| Compound | Case | Method | Remark | log10(reaction probability per collision from the gas) at 300 °C, site blocking by the layer ignored |
|---|---|---|---|---|
| the reaction H2* → 2 H* on Mo(321) precovered with 5.4 SiCl per nm² | 1.11 nm² cell | harmonic transition-state theory on rev-vdW-DF2 | this method missed its lab check on clean surfaces' barriers; the layer is metastable | -0.1 |
| the reaction Ru(C2H5)Cp(CO)2* → Ru(CH3CH)Cp(CO)2* + H* on Ru(0001) precovered with 3.1 C2H5 per nm² | 1.59 nm² cell | harmonic transition-state theory on RPBE//rev-vdW-DF2 | the barrier may be too high, as the path starts above the reactants' lowest state; may be too fast, as any rise to the separated fragments isn't counted | -14.5 |